Simulation summary

Calculations on gaseous AlH2(py) (name: dihydrido(pyridine)aluminium) with ωB97M-V//ωB97X-D3(BJ) (remark: not checked against measurements; a ground state's spin is unsure; spin-contaminated) yield an adiabatic electron affinity EA_ad of 0.49 eV. Calculations on gaseous V(NMe2)2 (name: bis(dimethylamido)vanadium) with ωB97M-V//ωB97X-D3(BJ) (remark: not checked against measurements; a ground state's spin is unsure) yield an adiabatic electron affinity EA_ad of 0.32 eV and a VDE of the anion of 0.72 eV. With PBE0-D3(BJ)//ωB97X-D3(BJ), we obtain for gaseous AsBr2 (name: arsenic dibromide) (remark: not checked against measurements; a ground state's spin is unsure) an adiabatic electron affinity EA_ad of 1.79 eV and a VDE of the anion of 1.91 eV. Calculations on gaseous NiO (name: nickel monoxide) with PBE0-D3(BJ)//ωB97X-D3(BJ) (remark: not checked against measurements; a ground state's spin is unsure) yield an adiabatic electron affinity EA_ad of 1.46 eV and a VDE of the anion of 1.52 eV. Calculations on gaseous Pt(allyl)2 (name: bis(allyl)platinum) with ωB97M-V//ωB97X-D3(BJ) (remark: not checked against measurements; the ion is at best metastable) yield an adiabatic electron affinity (anion optimises to a rearranged structure) of -0.27 eV and a vertical detachment energy of the rearranged anion of 0.25 eV. With PBE0-D3(BJ)//ωB97X-D3(BJ), we obtain for gaseous SH (name: sulfanyl radical) (remark: this method's mean absolute error is over its lab check's limit) an adiabatic electron affinity EA_ad of 2.19 eV. With B2GP-PLYP-D3(BJ)//ωB97X-D3(BJ), we obtain for gaseous CuI (name: copper monoiodide) (remark: not checked against measurements) an adiabatic electron affinity EA_ad of 1.36 eV. Calculations on gaseous nPr (name: propyl radical) with PBE0-D3(BJ)//ωB97X-D3(BJ) (remark: this method's mean absolute error is over its lab check's limit; the ion is at best metastable) yield an adiabatic electron affinity EA_ad of -0.18 eV. Calculations on gaseous Ru(CO)4(PH3) (name: tetracarbonyl(phosphine)ruthenium) with ωB97M-V//ωB97X-D3(BJ) (remark: not checked against measurements; the ion is at best metastable) yield an adiabatic electron affinity EA_ad of 0.29 eV and a VDE of the anion of 1.51 eV. Calculations on gaseous Nb(SH) (name: (sulfanyl)niobium) with PBE0-D3(BJ)//ωB97X-D3(BJ) (remark: not checked against measurements; a ground state's spin is unsure) yield an adiabatic electron affinity EA_ad of 0.73 eV and a VDE of the anion of 0.76 eV. With B2GP-PLYP-D3(BJ)//ωB97X-D3(BJ), we obtain for gaseous Cu(acac)(NCMe) (name: (acetonitrile)(acetylacetonato)copper) (remark: not checked against measurements; the ion is at best metastable; a dipole-bound anion wouldn't show in this basis) an adiabatic electron affinity EA_ad of -0.14 eV. With ωB97M-V//ωB97X-D3(BJ), we obtain for gaseous GeF3(py) (name: trifluoro(pyridine)germanium) (remark: not checked against measurements) an adiabatic electron affinity EA_ad (anion fragments into a weakly bound complex) of 3.61 eV.